DFT results

Formula & System & Theory & Remark & Segregation energy from a substitutional site in bulk RhAl (negative if bound) [eV] \\
\hline
Ag→Rh substitution (Ag in place of Rh) at the Σ3 (112)[1-10] symmetric tilt GB in CsCl-structure RhAl & substituting on the most open Rh site, one solute atom per 0.87 nm² & DFT (r2SCAN) & not checked against measurements & -0.65 \\